Computed values

[ωB97M-V//ωB97X-D3(BJ)] gas-phase dissociative ionization e⁻ + Pd(OH)(hfac) → Pd(hfac) + OH⁺ + 2 e⁻, hfac: hexafluoroacetylacetonato (remark: not checked against measurements): thermochemical reaction threshold ΔE(0 K) = 15.21 eV
[optB88-vdW//rev-vdW-DF2] the reaction N2H4* → 2 NH2* on Ru(10-15) precovered with 1.2 dmpd per nm², 1.69 nm² cell, dmpd: 2,4-dimethylpentadienyl (remark: not checked against measurements): reaction energy for separately adsorbed reactants and products = -2.44 eV
[RPBE//rev-vdW-DF2] SiHCl3* ⟶ SiHCl2* + Cl* on a 3.4 nm⁻² EtCp-precovered, Si-terminated CoSi2(111) surface, in-plane cell area 1.49 nm² (remark: the layer rearranges into a lower form than its reference; the layer has a lower arrangement that the search missed; the barrier may be too high, as the path starts above the reactants' lowest state; the barrier may be too low, as DFT didn't follow the whole path): Ea of the reverse step, with the products adsorbed apart as the reference = 0.84 eV
[LAK on r2SCAN geometries] amorphous Ga-Zn oxide (Ga:Zn = 5:1), O atom (bonded to 2 Ga and 1 Zn; 3.09 Å from the defect) at interstitial H (charge -1; as a hydroxyl; nearest metals Zn at 2.2 Å, Ga at 2.6 Å, Ga at 2.7 Å, Ga at 2.8 Å and Ga at 2.9 Å) (remark: such values missed their lab check; a learned potential made the glass; metals trap two of the electrons; includes a lasting rearrangement of the glass): ¹⁷O C_Q = 5.45 MHz
[binary-encounter-Bethe (BEB) theory on G0W0 levels//ωB97X-D3(BJ)] gaseous NbF3, name: niobium trifluoride (remark: not checked against measurements; a ground state's spin is unsure): total cross section for ionization by electron impact at 10 eV = 0.156 Å², total cross section for ionization by electron impact at 12 eV = 0.434 Å², total cross section for ionization by electron impact at 15 eV = 0.803 Å², total cross section for ionization by electron impact at 20 eV = 2.26 Å², total cross section for ionization by electron impact at 30 eV = 4.61 Å², total cross section for ionization by electron impact at 50 eV = 6.91 Å²
[r2SCAN ΔSCF] indium zinc oxide (amorphous, 1 In per 3 Zn), O atom (neighbours Zn at 1.90 Å (which has 4 O), Zn at 2.01 Å (4 O), Zn at 2.02 Å (4 O), In at 2.08 Å (5 O); 2.39 Å from the defect) at an O vacancy (charge +2; the missing O was bonded to 2 In and 2 Zn; nearest metals Zn at 2.1 Å, Zn at 2.5 Å, In at 2.5 Å, Zn at 2.9 Å and In at 2.9 Å) (remark: not checked against measurements; a learned potential made the glass; includes a lasting rearrangement of the glass; without the cell's charged background, about 0.2 eV higher per unit of positive charge): O 1s BE shift vs. mean O BE of the defect-free film = 0.49 eV
[r2SCAN on HSE06 geometries] h-BN, Si-H pair (Si_B–H_i), at the measured lattice, charge +1, spin 1/2, about Cs symmetry, nucleus: B with 3 N at 1.42 to 1.47 Å, 2.65 Å from the atom with the most spin, mean of 2 alike (remark: this charge is never the stable one; in a test radical the isotropic part was over 25% off the all-electron value): isotropic component of the boron-11 hyperfine interaction = -0.71 MHz, axial part b of the boron-11 hyperfine tensor (where A∥ = a + 2b) = 0.65 MHz
[r2SCAN+rVV10//rev-vdW-DF2] overall reaction RuCl2(CO)3(g) + 5/3 Al(CH3)3(g) -> RuAl(s) + 2/3 AlCl3(g) + 5/2 C2H6(g) + 3 CO(g) (remark: this method missed its lab check, putting depositions too far uphill): electronic contribution to the reaction energy = -2.68 eV, reaction free energy at 200 °C with each gas at 1 bar = -4.33 eV, reaction free energy at 300 °C with each gas at 1 bar = -4.68 eV, reaction free energy at 400 °C with each gas at 1 bar = -5.01 eV
[HSE06 hybrid DFT] rutile SnO2 [P42/mnm], In on Sn's site, charge +1, spin 1, about C2v symmetry, nucleus: Sn with 6 O at 2.05 to 2.08 Å, 4.79 Å from the atom with the most spin, mean of 4 alike: atomic spin population (Voronoi partitioning) = 0.000 electrons, d-orbital spin population in the atom's PAW sphere = 0.001 electrons
[LC-ωPBE-D3(BJ)/SMD//B3LYP-D4] OH⁻-mediated Ti–O bond scission in the TiO2 model cluster TiF3-OTi(OH)3 in water, extra explicit H2O: 3, etchant: 1 mol/L, reaction type: hydrolysis (remark: this method missed its lab check; no saddle was found, so a constrained structure stands in for it; includes the metal's uptake of water; the metal may hold too few waters; forms with a further bridge, which can be much lower, were left out): G(TS) − ΣG(isolated reactants) for Ti–O bond cleavage at 25 °C = -52.8 kJ/mol
[rev-vdW-DF2] the reaction SiCl3I* → SiCl2I* + Cl* on Mo/Si-terminated tetragonal MoSi2(110) (remark: this method missed its lab check; the barrier may be too low, as DFT didn't follow the whole path): forward activation barrier from the adsorbed reactant = 0.31 eV, transition-state level on the energy profile, with the gas-phase reactant as zero = -1.99 eV
[HSE06 hybrid DFT] HfZrO4 [Pc], Si-W pair (Si_Hf–W_Hf), polar orthorhombic phase, Hf and Zr in alternate (001) planes, charge +1, spin 1/2, about C1 symmetry, nucleus: Zr with 7 O at 2.05 to 2.26 Å, 3.38 Å from the atom with the most spin (remark: hardly checked against measurements for such a metal; the isotropic part is numerically unsure by about 3 MHz; the isotropic part lacks core polarization): isotropic hyperfine parameter a for zirconium-91 = -19.2 MHz
[ωB97M-V//ωB97X-D3(BJ)] gaseous CoCp(CO)(SMe2), name: carbonyl(cyclopentadienyl)(dimethyl sulfide)cobalt (remark: a ground state's spin is unsure): cobalt 3d content of the orbital vacated by vertical electron removal = 69 %, carbon 2p content of the orbital vacated by vertical electron removal = 21 %, RMS radius of the vertically ionized orbital = 1.4 Å
[HSE06 hybrid DFT] diamond (C), Al-Sn pair (Al_C–Sn_C), charge 0, spin 1/2, about Cs symmetry, nucleus: C with 4 C at 1.48 to 1.59 Å, 2.3 Å from the atom with the most spin, mean of 2 alike: A_iso(¹³C) = 33.3 MHz, axial component b of the carbon-13 hyperfine tensor (A∥ = a + 2b) = 1.88 MHz, atomic spin population (Voronoi partitioning) = 0.020 electrons, s-projected spin magnetization within the atom's PAW sphere = 0.005 electrons, site-projected net spin of p character (PAW sphere) = 0.008 electrons
[ωB97M-V/SMD//B3LYP-D4] the aqueous cleavage of the Ti-N bond of Ti(OH)3-NHTi(OH)3 (a cluster model of the oxidised surface of a nitride of Ti) by HO2⁻ (keeping its O-O bond), 3 further explicit waters, etchant at 1 mol/L, a path on which the metal first binds the new group (remark: this method missed its lab check; the metal has fewer neighbors than in many solids, so may react far more easily than its film; the metal may hold too few waters; ωB97M-V's barriers on metals are below measured ones; forms with a further bridge, which can be much lower, were left out): gas-phase electronic component of the free-energy barrier at 25 °C = -0.1 kJ/mol, ΔΔG‡_solv (continuum model, 25 °C) = 41.0 kJ/mol, ΔZPE‡ at 25 °C = -13.9 kJ/mol, thermal enthalpy component of the free energy barrier at 25 °C = 1.8 kJ/mol, -TΔS term in the Gibbs free energy barrier at 25 °C = -4.1 kJ/mol
[LAK on r2SCAN geometries] indium gallium oxide (amorphous, 1 In per 5 Ga), Ga atom (bonded to 4 O; 3.37 Å from the defect) at an O vacancy holding one H (charge +1; as H on metal; the missing O was bonded to 3 Ga; nearest metals Ga at 1.7 Å, Ga at 2.1 Å, Ga at 2.2 Å, Ga at 3.4 Å and Ga at 3.6 Å) (remark: such values missed their lab check; a learned potential made the glass; the structure isn't a minimum in HSE06): C_Q(⁷¹Ga) = -16.1 MHz
[harmonic transition-state theory on optB88-vdW//rev-vdW-DF2] reaction Al(C2H5)Cl2* → AlCl2* + C2H5* on Al/Cu-terminated θ-CuAl2(101) (remark: the same calculation in rev-vdW-DF2 missed its lab check on barriers): decadic logarithm of the forward rate coefficient in s⁻¹ at 200 °C = 3.6, decadic logarithm of the forward rate coefficient in s⁻¹ at 300 °C = 5.2, decadic logarithm of the forward rate coefficient in s⁻¹ at 400 °C = 6.3, log10 of the site-normalized backward rate constant in s⁻¹ at unit coverages, 300 °C = 6.7, log10 γ at 300 °C, γ = reaction probability per gas-surface collision = 0.0
[r2SCAN+rVV10] Hf2Si2O5N2 in the amorphous state, reaction Si-O + HCl → Si-Cl + H-O of one molecule with one Si-O bond, a single 1.61 Å bond, picked for its low TS energy, between the attacked Si (bound to 3 O, 1 N) and the leaving O (bound to 2 Si, bond angle 176°) (remark: barely checked against measurements; a learned potential made the glass; probably about 0.2 eV too low, to judge by coupled cluster on molecules; the search is unsure in glasses with a metal; the attacked bond doesn't fully break; a higher saddle may lie on the way): barrier height ΔE‡ relative to the infinitely separated molecule and glass = 0.91 eV
[ωB97M-V/SMD//B3LYP-D4] the aqueous cleavage of the In-N bond of In(OH)F(H2O)-NHIn(OH)2(H2O) (a cluster model of InN) by OH⁻, 3 further explicit waters, etchant at 1 mol/L, hydrolysis (remark: this method missed its lab check; includes the metal's uptake of water; the metal may hold too few waters; forms with a further bridge, which can be much lower, were left out): Gibbs free energy of association of the separated reactants into the reactant complex at 25 °C = -60.5 kJ/mol, Gibbs free energy of the product complex relative to the separated reactants at 25 °C = -75.0 kJ/mol
[r2SCAN+rVV10] β-Si3N4(0001) with 6.0 Si-H and 6.0 NH per nm², O atom (in HO2; bonded to H and O; donating an H bond to N) of reacted O2 (turned into HO2 (with H from the slab, on Si)), coverage 0.67 per nm² (remark: other products may be lower): oxygen–hydrogen bond length = 0.98 Å, bonded O–O distance = 1.46 Å, d(H···N) of the donated H-bond = 1.92 Å, Δz above the uppermost heavy atom of the adsorbate-free surface = 1.8 Å
[LC-ωPBE-D3(BJ)/SMD//B3LYP-D4] Si–O bond-breaking reaction of the OH⁻ anion with the tin silicate cluster Si(OH)3-OSn(OH)3 in water, 1 M etchant, 3 more waters treated explicitly, associative channel (remark: this method missed its lab check; includes the metal's uptake of water; the metal may hold too few waters; forms with a further bridge, which can be much lower, were left out): Gibbs free energy of association of the separated reactants into the reactant complex at 25 °C = -93.8 kJ/mol, first transition-state free energy with respect to infinitely separated reactants (silicon–oxygen bond formation and hydrogen transfer, 25 °C) = -22.8 kJ/mol, Gibbs free energy change for forming the intermediate adduct from the separated reactants at 25 °C = -47.8 kJ/mol, Gibbs energy at 25 °C of the second transition state, where the silicon–oxygen bond breaks, referenced to infinitely separated reactants = -35.6 kJ/mol, Gibbs free energy of the product complex relative to the separated reactants at 25 °C = -79.6 kJ/mol
[RPBE + harmonic transition-state theory on rescaled rev-vdW-DF2 geometries and vibrations] outward diffusion of N at the Cu(100) surface, the most weakly bound atom of an adsorbed layer of 5.1 N atoms/nm² (3 per cell), with the others left on the surface, from its most stable site up to 2.15 Å deep to that on the surface (remark: not checked against measurements): log10 of the rate coefficient in 1/s at 200 °C = 8.0, log10 of the rate coefficient in 1/s at 300 °C = 8.9, log10 of the rate coefficient in 1/s at 400 °C = 9.5
[HSE06 on r2SCAN geometries] rearranged form of fluorinated β-Ga2O3(010), with terminal F and bridging F, recoil ejection of O from the surface, kick along the outward normal to the O atom, which has 3 O-Ga bonds to the surface and lies 1.75 Å below the highest atom, 1.37 nm² cell at 0 K (remark: not checked against measurements): neutral O removal energy at frozen geometry = 7.76 eV
[r2SCAN meta-GGA] amorphous In-Ga-Zn oxide (In:Ga:Zn = 1:1:2), O atom (bonded to 2 Ga and 1 Zn; 3.54 Å from the defect) at an O vacancy (charge +2; the missing O was bonded to 1 Ga and 3 Zn; nearest metals Zn at 2.1 Å, Zn at 2.3 Å, Ga at 2.9 Å, Zn at 2.9 Å and Zn at 3.4 Å) (remark: not checked against measurements; a learned potential made the glass; without the cell's charged background, about 0.2 eV higher per unit of positive charge; with the core hole its sign may differ): initial-state oxygen 1s core-electron binding energy minus its mean value in the film without defects = 0.03 eV, O 1s BE shift (initial state only, same atom, defective minus pristine) = 0.12 eV